With r2SCAN0, we obtain for RbTlCa2F6 [Fm-3m] a magnetic moment of 0.00 μ_B/atom.

Calculations on CaPb3 [Pm-3m] with GGA-PBE yield a magnetic moment of 0.00 μ_B/atom.

With r²SCAN, we obtain for NaTcSi2O6 [C2/c, #15] (remark: the magnetic order is undecided) a magnetic moment of 0.20 μ_B/atom.

With r²SCAN, we obtain for MoMn3B4 [Pmm2, #25] a magnetic moment of 0.87 μ_B/atom.

Calculations on Ag5BiSe4 [Cmc21, #36] with r2SCAN+D4 yield a magnetic moment of 0.00 μ_B/atom.

With r²SCAN, we obtain for ZrNi4Hg [F-43m] a magnetic moment of 0.00 μ_B/atom.

With r²SCAN, we obtain for 6H-cesium manganese trifluoride a magnetic moment of 0.00 μ_B/atom.

Calculations on Mg(OH)Br (hydroxymagnesium bromide) [P63mc, #186] with r2SCAN+D3 yield a magnetic moment of 0.00 μ_B/atom.

With r2SCAN+rVV10, we obtain for K4Te3 [P4/mmm, #123] a magnetic moment of 0.00 μ_B/atom.

Calculations on Rb2AgPdCl6 [Fm-3m, #225] with r2SCAN+rVV10 (remark: the magnetic order is undecided) yield a magnetic moment of 0.06 μ_B/atom.

With r2SCAN+rVV10, we obtain for LiAuCl2 [P42/mcm, #132] a magnetic moment of 0.00 μ_B/atom.

Calculations on La4Ni2O9 [C222] with r²SCAN yield a magnetic moment of 0.00 μ_B/atom.